Computed values

r2SCAN meta-GGA run on V4Ir6AlIn (I4/mmm, no. 139) (remark: doubtful: the cell and its end members may not have kept one structure) finished: alloy formation enthalpy from the P4/mmm parent compounds V2Ir3Al and V2Ir3In = 36.01 meV atom⁻¹